| formula | space group | case | method | remark | result |
|---|---|---|---|---|---|
| the reaction SiHCl3* → SiCl3* + H* on Si-terminated NbSi2(10-12) precovered with 7.8 CH3 per nm² | - | 1.53 nm² cell | optB88-vdW//rev-vdW-DF2 | the same calculation in rev-vdW-DF2 missed its lab check on clean surfaces' barriers; the surface itself rearranges; the layer rearranges into a higher form than its reference, and a lower one may exist; may include a further rebuilding of the surface; the saddle is mainly another motion than the bond's breaking; the clean surface's value is doubtful | transition-state energy relative to that on the clean surface, both referenced to the gas phase 1.03 eV |
| gallium zinc oxide (amorphous, 1 Ga per 5 Zn) | - | O atom (bonded to 4 Zn; 3.72 Å from the defect) (the higher in coupling of 2 such) at an O vacancy (charge +2; the missing O was bonded to 2 Ga and 1 Zn; nearest metals Ga at 2.1 Å, Zn at 2.6 Å, Zn at 3.0 Å, Ga at 3.3 Å and Zn at 3.4 Å) | r2SCAN meta-GGA | such values missed their lab check; a learned potential made the glass; the sign means little, as η is near 1 | ¹⁷O quadrupole coupling constant (C_Q) 2.59 MHz; EFG tensor asymmetry 0.95 |
| hydrogen loss from adsorbed cyclo[CH2CH2CH2CH2CH2CH2CHCH] forming cyclo[CH2CH2CH2CHCH2CH2CHCH]* and H* on Al/Cu-terminated θ-CuAl2(101) | - | - | harmonic transition-state theory on optB88-vdW//rev-vdW-DF2 | the same calculation in rev-vdW-DF2 missed its lab check on barriers | base-10 logarithm of the forward reaction rate constant in s⁻¹ at 200 °C -2.9; base-10 logarithm of the forward reaction rate constant in s⁻¹ at 300 °C -0.2; base-10 logarithm of the forward reaction rate constant in s⁻¹ at 400 °C 1.8; log10(k_rev/s⁻¹) at 300 °C, per site at unit coverages 1.0; log10 of the reactive sticking coefficient at 300 °C -10.7 |
| dangling bond on a Si atom back-bonded to two Si atoms and one O atom near the HfO2/SiO2/Si(001) interface (model 2) | - | 0.5 Å into the Si from interface 1, the upper (001) face of Si against SiO2, total charge 0, reaction: Si• + HF → Si-F + H | RPBE | one path at one site in one model; the released atom ends up bonded, not free; not checked against measurements | reverse barrier 2.66 eV |
| α-aluminum oxide | No. 167 | point defect Cd(Al), charge 0, spin 1/2, about C1 symmetry, nucleus: O with 3 Al at 1.83 to 1.97 Å and 1 Cd at 2.03 Å, 4.11 Å from the atom with the most spin | r²SCAN on HSE06 geometries | - | C_Q(¹⁷O) -4.09 MHz; atomic spin population (Voronoi partitioning) 0.209 electrons |
| bare Pd(111) | - | surface Pd atom (bonded to 9 Pd, and to F of the adsorbate; level with the adsorbate-free surface's top heavy atom; one of 6 alike) beside reacted F2 (split into 2 × F (on Pd)), coverage 0.95 per nm² | r²SCAN ΔSCF on r²SCAN+rVV10 geometries | its lab check passed, but had no case like this; other products may be lower | Pd 3d5/2 core-level binding energy relative to E_F (calibrated against one experimental peak) 334.80 eV; E_B(Pd 3d5/2) − E_B(substrate Pd 3d5/2) -0.29 eV; Pd 3d5/2 BE shift from the substrate line (initial-state part only) -0.26 eV; final-state (screening) contribution to the Pd 3d5/2 binding energy shift from the substrate line -0.03 eV |
| interstitial-type O defect near the boundary of non-crystalline HfO2 on non-crystalline InGaZnO4 | - | 0.7 Å into the amorphous InGaZnO4 from interface 1, bonded to 1 In + 1 O at charge +1, bonded to 1 Ga + 1 In + 1 Zn at charge -2, Fermi level at the VBM of amorphous InGaZnO4, against O2 molecules | HSE06 hybrid DFT | one site in one model; includes a wider rearrangement of the stack; the defect moves or rebonds away from this site; not converged with the cell's size; its depth differs with its charge; not checked against measurements | formation energy for a defect charge of -2 5.57 eV |
| α-cristobalite SiO2(101) surface with 4.9 single silanol groups/nm² | - | reaction O-Si(SiCl3)Cl2* + H2O2 → O-Si(SiCl3)Cl(OOH)* + HCl (co-reactant's ligand exchange; following O-H* + Si2Cl6 → O-Si(SiCl3)Cl2* + HCl; the grafted Si is bonded to one O of the surface; SiCl3 = trichlorosilyl), 1.63 nm² supercell | transition-state theory on RPBE//r²SCAN+rVV10 | r2SCAN+rVV10 missed its lab check on barriers | decadic logarithm of the rate of passage over the barrier (s⁻¹ per empty site) starting from gas at 1 Torr and 100 °C -11.5; decadic logarithm of the rate of passage over the barrier (s⁻¹ per empty site) starting from gas at 1 Torr and 200 °C -8.9; decadic logarithm of the rate of passage over the barrier (s⁻¹ per empty site) starting from gas at 1 Torr and 300 °C -7.3; decadic logarithm of the rate of passage over the barrier (s⁻¹ per empty site) starting from gas at 1 Torr and 400 °C -6.1 |
| gallium zinc oxide (amorphous, 1 Ga per 1 Zn) | - | O atom (bonded to 2 Ga and 1 Zn; 2.04 Å from the defect) at an O vacancy (charge 0; the missing O was bonded to 2 Ga and 2 Zn; nearest metals Ga at 1.2 Å, Ga at 1.6 Å, Zn at 2.4 Å, Zn at 2.4 Å and Zn at 3.4 Å) | HSE06 on r²SCAN geometries | such values missed their lab check; a learned potential made the glass | ¹⁷O quadrupole coupling constant (C_Q) 5.71 MHz |
| diamond cubic silicon | - | C(Si)–C(Si), overall spin moment 0 μB when the defect charge is 0, 1 μB when it is -1 | r2SCAN meta-GGA | the spin is unsure; may be a broken-symmetry spin state; the pair isn't bound at some charges; this method missed its lab check | (-/0) charge transition level above the VBM 0.33 eV; (-/0) charge transition level below the CBM 0.44 eV |
| cubic gallium phosphide | - | point defect Sr(Ga) | HSE06 hybrid DFT | not checked against measurements | (-/0) charge transition level above the VBM 0.70 eV; (-/0) charge transition level below the CBM 1.56 eV |
| second intermediate in the aqueous cleavage of the Hf-O bond of Hf(OSiH3)2(OH)-OSiH3 (a cluster model of a silicate of Hf) by HCl | - | 3 further explicit waters, etchant at 1 mol/L, its parts already together, a path on which the metal first binds the new group; at this point: with the bond whole and a new group other than water on the metal | B3LYP-D4/C-PCM | - | length of the Hf–O bond to the leaving group 2.297 angstrom; length of the new Hf-Cl bond 2.559 angstrom; angle between the newly formed bond and the leaving-group bond 81 degrees |